Calculated properties

alpha-quartz silica in P3<sub>2</sub>21, O self-interstitial (O<sub>i</sub>), charge +1, spin 1/2, about C1 symmetry, nucleus: Si with 4 O at 1.57 to 1.78 Å, 1.78 Å from the atom with the most spin by HSE06 hybrid DFT -> net spin on the atom (in its Voronoi cell) -0.002 electrons, net s spin on the atom (in its PAW sphere) -0.001 electrons, net p spin on the atom (in its PAW sphere) -0.003 electrons
gallium zinc oxide (amorphous, 1 Ga per 5 Zn), O atom (bonded to 1 Ga and 3 Zn; 2.97 Å from the defect) at an O vacancy (charge 0; the missing O was bonded to 4 Zn; nearest metals Zn at 1.5 Å, Zn at 1.7 Å, Zn at 2.0 Å, Zn at 2.1 Å and Zn at 2.8 Å) by r2SCAN meta-GGA (remark: such values missed their lab check; a learned potential made the glass; the sign means little, as η is near 1) -> quadrupole coupling C_Q of ¹⁷O 3.02 MHz, field-gradient asymmetry η 0.99
hydroxylated cubic bixbyite In<sub>2</sub>O<sub>3</sub>(111) (3.4 bridging OH/nm²), surface O atom (bonded to H and In, and to Hf of the adsorbate; 0.8 Å above the adsorbate-free surface's top heavy atom) beside the adsorbed product of the step O-H* + Hf(NMe2)4 → O-Hf(NMe2)3* + HNMe2, θ = 0.56 nm⁻² by r2SCAN ΔSCF on r2SCAN+rVV10 geometries (remark: its lab check passed, but had no case like this; the product may have lower forms) -> core-level O 1s binding energy (from the vacuum level of the adsorbate-free surface, calibrated to one measured line) 535.70 eV, core-level O 1s binding-energy shift (relative to the substrate's own line) 1.83 eV, initial-state part of the O 1s shift (relative to the substrate's own line) 0.51 eV, final-state (screening) part of the O 1s shift (relative to the substrate's own line) 1.32 eV
TaN(001)/a-SiO<sub>2</sub>/TaN(001) MIM structure with 4.0 added oxygen atoms per nm², Ta atom (bonded to 6 N at 2.15 to 2.23 Å and 1 Ta at 2.73 Å; 2.3 Å into the electrode from the electrode's outer plane) in a stack by r2SCAN ΔSCF (remark: atoms' shifts narrowly missed their lab check; one small model of the interface) -> difference of the Ta 4f binding energy from that of gaseous TaF5 (the solid's counted from the Fermi level, and the gas's from the vacuum level) -12.03 eV, core-level Ta 4f binding-energy shift (relative to the mean line inside the electrode) -0.21 eV
MgO:Be (rock salt, 1 Be_Mg in 16 f.u.), (001) film clamped to the lattice of VN, space group Cm, pseudocubic axes a ≤ b by DFT-LDA (remark: not checked against measurements) -> lattice constant a 4.045 Å, lattice constant b 4.045 Å, lattice constant c 4.212 Å, volume per formula unit 17.22 Å³, largest deviation of a cell angle from 90° 0.2 degrees
CH<sub>2</sub>CNCH* → CHCNCH* + H* on Ir(111) by rev-vdW-DF2 (remark: not checked against measurements) -> reaction energy (each species adsorbed separately) -0.23 eV
Ruddlesden-Popper Sr<sub>2</sub>TiO<sub>4</sub> with Ti-site Hf substitution (x = 1/4 per formula unit), stress-free, space group P4/m, the ideal Ruddlesden-Popper cell's axes a ≤ b, single domain at 0 K and fixed strain by r2SCAN+rVV10 with PBEsol's Born charges and ε∞ (remark: this method missed its lab check) -> mean static permittivity 61.1, static permittivity along a 82.5, static permittivity along b 82.5, static permittivity along c 18.3
decomposition of chemisorbed or physisorbed IrF<sub>4</sub> to surface-bound IrF<sub>3</sub> and F on Al/Ir-terminated IrAl(110) by harmonic transition-state theory on optB88-vdW//rev-vdW-DF2 (remark: the same calculation in rev-vdW-DF2 missed its lab check on barriers; the saddle has no imaginary mode on a rigid slab; further bonds break past the saddle) -> log10 of the forward rate constant in s⁻¹ (200 °C) 7.1, log10 of the forward rate constant in s⁻¹ (300 °C) 8.3, log10 of the forward rate constant in s⁻¹ (400 °C) 9.2, log10 of the backward rate constant in s⁻¹ (300 °C, per site at unit coverages) 6.0
gas-phase dissociation SbHMe → SbMe + H by CCSD(T)//ωB97X-D3(BJ) (remark: not checked against measurements) -> bond dissociation energy at 0 K 2.58 eV
wurtzite CdS in P63mc, interstitial Ru, in the growth that favours it most, with chemical potentials relative to the elements of 0 eV for Ru by r2SCAN+rVV10 with HSE06 band edges (remark: a lower state may be missing; an unsure finite-size correction; not checked against measurements) -> formation energy with Fermi level at valence band top (charge +3) 0.81 eV
F-terminated Si(100)-(2×1), one F per dimer atom, etch step (*Si)2(*SiF)Si• + Cl2(g) → (*Si)2(*SiF)SiCl + Cl(g) (the dangling bond taking Cl from Cl2), surface unit cell of 1.18 nm² by HSE06-D3(BJ)//r2SCAN+rVV10 (remark: not checked against measurements; without the halogen atom's spin-orbit coupling) -> adsorption energy before reaction (negative if bound) -0.33 eV
Pd(111)/w-ZnO(0001)/Pd(111) capacitor in short circuit, film thickness 8 cation planes, face-centered cubic palladium strained in-plane to match the film, atomically sharp interfaces, single-domain state by PBEsol on r2SCAN+rVV10 geometries (remark: not checked against measurements; sensitive to spin; a band edge is near the Fermi level in r2SCAN+rVV10, so carriers may spill into the film) -> out-of-plane electric field in the film (negative if it opposes the polarization) 0.8 MV/cm
fluorine incorporated in place of oxygen in an amorphous In-Zn-O network (In-to-Zn ratio of 1 to 1), at an O site originally bonded to Zn at 1.96 Å, In at 2.09 Å, In at 2.14 Å, Zn at 2.22 Å, Fermi level at the conduction band minimum, against ½F2 and ½O2 by DD-PBE0 (remark: a learned potential made the glass; not checked against measurements; one site in one model; includes a lasting rearrangement of the glass) -> formation energy (charge -1) 0.68 eV
Cl-loss channel forming CH<sub>3</sub>⁻ in DEA to gaseous CH<sub>3</sub>Cl by r2SCAN-D4//ωB97X-D3(BJ) (remark: not checked against measurements) -> thermochemical threshold energy at 0 K 3.52 eV
2×2 Al-adatom reconstruction of clean AlN(0001), reaction Al(CH3)3(g) → Al(CH3)2* + CH3* (dissociative adsorption; Al(CH3)2 goes to the Al rest atom and CH3 to the Al adatom) at an adatom and the nearest rest atom (bare Al and bare Al), 1.00 nm² surface cell by rev-vdW-DF2//r2SCAN+rVV10 (remark: not checked against measurements) -> reaction energy (from the separated reactants to the product) -2.40 eV
indium phosphide in F-43m, uniaxial tension along [111] superimposed on a constant hydrostatic pressure of 8 GPa, other stress components relaxed, stress and strain relative to the hydrostatic state by r2SCAN meta-GGA -> lowest phonon frequency (over a small supercell's wavevectors without the translations, negative if imaginary, at 20% tensile strain) 1.07 THz